Compound, Method, Remark, Transition-state energy relative to the adsorbed reactant [eV]
surface reaction CH3CC_ads → CH3C_ads + C_ads over Ru(10-11), rev-vdW-DF2, this method missed its lab check, 0.58
the reaction CH3C(CH2)(CH3)N* → CH3C(CH2)CH3* + N* on Mo(321), r²SCAN+rVV10//rev-vdW-DF2, the same calculation in rev-vdW-DF2 missed its lab check, 0.94